Calculated properties

CaHf4O9 [C2/m] | r2SCAN | net moment 0.00 μB per atom
FeB-type HfSi | r²SCAN+rVV10 | net moment 0.00 μB per atom
In2Rb3Sb2 [Immm] | r²SCAN+rVV10 | net moment 0.00 μB per atom
chalcopyrite CuGaTe2 | r2SCAN | net moment 0.00 μB per atom